Calculated properties

| compound | case | method | remark | result |
|---|---|---|---|---|
| hydroxylated α-Al2O3(0001), with 15.3 bridging OH per nm² | reaction O-H* + Sn(iPr)(NMe2)3 → O-Sn(iPr)(NMe2)2* + HNMe2 (first ligand exchange), 1.37 nm² cell | r2SCAN+rVV10 | not checked against measurements; includes a rearrangement after desorption | desorption energy of the gas-phase product -0.54 eV |
| α-cristobalite SiO2(101) surface with 4.9 NH2 groups per nm² | etch step (*O)3SiF + HF(g) + HF(g) → (*O)2SiF2 + *OH + HF(g) (HF breaking the Si-O back bond, with a second HF as the proton's relay), 1.63 nm² cell | rev-vdW-DF2//r2SCAN+rVV10 | not checked against measurements; a better way to the gas may need less; the surface is metastable, as it has a lower form | desorption energy of the gas-phase product 0.57 eV |
| β-Si3N4(0001) with 6.0 × 10¹⁴ NH2/cm² and 6.0 × 10¹⁴ NH/cm² | etch step (*N)2Si(OH)2 + H2O(g) + H2O(g) → (*N)Si(OH)3 + *NH + H2O(g) (H2O breaking the Si-N back bond, with a second H2O as the proton's relay; once the site has reacted with 1 H2O; the site also has a dative bond to *NH2), 1.50 nm² cell | HSE06-D3(BJ)//r2SCAN+rVV10 | not checked against measurements; a better way to the gas may need less; includes the relief of any strain from the step before; other bonds change too | desorption energy of the gas-phase product 0.72 eV |
| surface-fluorinated monoclinic HfO2(-111) (F coverage: 18.3 atoms/nm²) | etch step *HfF4 + *O + HF(g) + HF(g) → *HfF4-F + *O-H + HF(g) (HF splitting its H-F bond over HfF4 and O, with a second HF as the proton's relay), at a site where one Hf atom starts bonded to O at 1.96, O at 1.98, O at 2.22, F at 2.01, F at 2.05, F at 2.14, F at 2.34 Å, 1.31 nm² cell | rev-vdW-DF2//r2SCAN+rVV10 | not checked against measurements; a better way to the gas may need less; the product is barely a minimum; the surface is metastable, as it has a lower form | product desorption energy 0.46 eV |
| TiN(111), with a full layer of NH in the places of the next N | reaction N-H* + Ta(NMe2)5 → N-Ta(NMe2)4* + HNMe2 (first ligand exchange), 0.93 nm² cell | r2SCAN+rVV10 | not checked against measurements; includes a rearrangement after desorption | desorption energy of the gaseous product -0.86 eV |
| unpassivated AlN(10-10) surface | etch step (*F)(*NH)AlF2 → the surface without it + AlF3(g) (AlF3 leaving; once the site has reacted with 3 HF), 0.93 nm² cell | RPBE//r2SCAN+rVV10 | not checked against measurements | desorption energy of the gas-phase product 2.98 eV |
| LiF(100) | ligand transfer F* + Htfac → tfac* + HF (tfac = trifluoroacetylacetonate), which hands tfac to a top Li atom (originally bonded to 5 F), 1.18 nm² cell | RPBE//r2SCAN+rVV10 | not checked against measurements; includes a rearrangement after desorption; the ligand ends on another atom | product desorption energy -0.50 eV |
| Si(100)-2×1 with the dangling bond of every dimer atom saturated by one H | etch step (*Si)2(*SiH)Si• + Br2(g) → (*Si)2(*SiH)SiBr + Br(g) (the dangling bond taking Br from Br2), 1.18 nm² cell | r2SCAN+rVV10 | not checked against measurements | desorption energy of the gas-phase product 0.57 eV |
| Ge(110), with one H on each top Ge atom | etch step (*Ge)(*GeH)2GeH + Br(g) → (*Ge)(*GeH)2Ge• + HBr(g) (Br• taking H), 1.36 nm² cell | HSE06-D3(BJ)//r2SCAN+rVV10 | not checked against measurements; other bonds change too | desorption energy of the gas-phase product 0.34 eV |
| MgCl2(10-14) | ligand transfer Cl* + HI → I* + HCl, which hands I to a top Mg atom (originally bonded to 5 Cl), 1.56 nm² cell | ωB97M-V//r2SCAN+rVV10 | not checked against measurements; includes a rearrangement after desorption | product desorption energy -0.16 eV |
| hydroxylated wurtzite ZnO(10-10), with 3.0 terminal OH, 3.0 bridging OH and 3.0 H2O per nm² | reaction O-H* + Hf(NMe2)4 → O-Hf(NMe2)3* + HNMe2 (first ligand exchange), 1.34 nm² cell | RPBE//r2SCAN+rVV10 | not checked against measurements; includes a rearrangement after desorption | desorption energy of the gaseous product -0.96 eV |
| GaN(0001), with OH on three in four of the top Ga atoms and H2O on the rest | etch step *Ga + *OH + HBr(g) → *Ga-Br + H2O(g) (HBr turning OH into H2O), 1.05 nm² cell | HSE06-D3(BJ)//r2SCAN+rVV10 | not checked against measurements; a better way to the gas may need less; other bonds change too; the polar slab has an unscreened field; the surface is metastable, as it has a lower form | product desorption energy 0.12 eV |
| (110) surface of NiAl with 1.1 terrace Br per nm² | etch step *Ni + *Br → NiBr(g) (the Ni is an adatom, and takes Br from the terrace), 0.92 nm² cell | r2SCAN+rVV10 | not checked against measurements; the open-shell product is less sure | product desorption energy 3.54 eV |
| fluorinated monoclinic ZrO2(-111), with 18.0 F per nm² | ligand transfer F* + BBr3 → Br* + BFBr2, which hands Br to a top Zr atom (originally bonded to 5 F and 3 O), 1.33 nm² cell | r2SCAN+rVV10 | not checked against measurements; includes a rearrangement after desorption; the starting site has a lower form; the surface is metastable, as it has a lower form | product desorption energy -0.11 eV |